crystal; symmetry; functional; energy offset of the second conduction band from the first [eV]; effective mass (holes) [m0]; hole density-of-states effective mass [m0]; N_V (300 K) [cm⁻³]; energy spacing of the two uppermost valence bands [eV]
BaSrCeZrO6; P-1; DFT (r2SCAN); 0.00; 3.5; 9.4; 7.3e+20; 0.00